Computed values

HSE06 gives a pair made of Si-site Ga and Si-site Mg in 4H-SiC (most favourable atomic arrangement for each defect charge) (remark: not checked against measurements) a P$_{min}$ (q = 0), lowest principal value of the elastic dipole tensor P$_{ij}$ (P > 0 for expansion) of 13.5 eV, a median of the three elastic dipole tensor eigenvalues for the defect with charge 0 (positive when the crystal tends to expand) of 18.6 eV and a largest principal value of the elastic dipole tensor in charge state 0 (positive for lattice expansion) of 19.6 eV.
HSE06 predicts that a pair made of Al-site Ge and an Al vacancy in α-Al$_{2}$O$_{3}$ [R-3c] (most favourable atomic arrangement for each defect charge) (remark: not checked against measurements) has an algebraically smallest eigenvalue of P$_{ij}$, the elastic dipole tensor, in the -2 charge state with E$_{F}$ at the valence-band edge (positive if the crystal expands) of 2.0 eV, an elastic dipole tensor, middle principal component, q = -2, E$_{F}$ at VBM, positive if the defect expands the lattice of 11.6 eV and a largest principal value of the elastic dipole tensor in charge state -2 with the Fermi level at the VBM (positive for lattice expansion) of 11.6 eV.